Within r2SCAN meta-GGA, a (2 1 0)-oriented B20 PtAl surface (P2$_{1}$3) is found to have a vacuum work function of 4.64 eV.
Within r2SCAN meta-GGA, a (1 1 1)-oriented L12 Fe$_{3}$Ni surface is found to have a vacuum work function of 4.91 eV.
Within r2SCAN meta-GGA, a (2 0 1)-oriented RbAg$_{3}$Sb$_{2}$ surface (C2/m) is found to have a vacuum work function of 3.41 eV.
Within GGA-PBEsol, a (2 1 0)-oriented Tb$_{2}$MgGe$_{2}$ surface (P4/mbm) is found to have a vacuum work function of 4.01 eV.
Within r2SCAN meta-GGA, the (103) surface of LaNi2GeSb (P4/nmm) (no spin) is found to have a vacuum work function of 3.97 eV.
Within r2SCAN meta-GGA, the (0001) surface of HfZr3C2 (R-3m) is found to have a vacuum work function of 4.47 eV.
The (116) surface of NdCu2Ge2 (I4/mmm) was studied in r2SCAN meta-GGA, where its vacuum work function equals 3.87 eV.
a (1 1 0)-oriented Hf$_{8}$C$_{2}$O surface (C2/m) was studied in r2SCAN meta-GGA, where its vacuum work function equals 3.45 eV.
Within r2SCAN meta-GGA, a (10$\bar{1}$0)-oriented Co$_{2}$GaGe$_{2}$ surface (P$\bar{3}$m1) (without spin polarization) is found to have a vacuum work function of 4.57 eV.
a (1 2 1)-oriented Sr$_{2}$SnBi$_{2}$ surface (Immm) was studied in r2SCAN meta-GGA, where its vacuum work function equals 3.46 eV.
AuNSc<sub>3</sub>(001) (No. 74) was studied in r2SCAN meta-GGA, where its vacuum work function equals 2.79 eV.
a (0 2 1)-oriented β-NbPd$_{3}$ surface (Pmmn) was studied in r2SCAN meta-GGA, where its vacuum work function equals 4.56 eV.
Within r2SCAN meta-GGA, a (20$\bar{2}$1)-oriented CaAg$_{2}$Al$_{3}$ surface (P6/mmm) is found to have a vacuum work function of 3.94 eV.
a (1 0 3)-oriented SrIr$_{2}$Ge$_{2}$ surface (I4/mmm) was studied in DFT-LDA, where its vacuum work function equals 4.23 eV.
Within r2SCAN meta-GGA, the (001) surface of Ti4Pb (I4/m) is found to have a vacuum work function of 3.60 eV.
a (1 0 3)-oriented Y$_{3}$Pt$_{4}$Si$_{4}$ surface (Immm) was studied in r2SCAN meta-GGA, where its vacuum work function equals 3.50 eV.